First-principles data

- Pd2Mg4Sr (P42/mnm, #136), neutral Mg_Pd defect, 28-atom cell: HSE06 mean density of states in a window of roughly ±0.4 eV centred on E_F 0.358 states/eV per atom
- (100)-oriented Ga2Pd6Sc surface (C2/m, #12), 7.6 Å film: r2SCAN mean density of states in a window of roughly ±0.2 eV centred on E_F 0.485 states/eV per atom
- AlHf3N (Cmcm, #63), Ca_Hf defect (14-fold site), 16.7% Ca: LDA mean density of states in a window of roughly ±0.4 eV centred on E_F 0.572 states/eV per atom
- Ca2FeMoO6 (P21/c), (010) surface, 11.0 Å film: PBEsol vacuum work function 4.31 eV